{"compound": "Hg2Cd2ZnSe5(1 0 0) slab", "space_group": "I-4m2, tetragonal", "system": "terminated by Hg2Cd2ZnSe5 over Hg2Cd2ZnSe5, from the bulk band edges", "method": "DFT-HSE06", "CBM depth below vacuum [eV]": 5.16}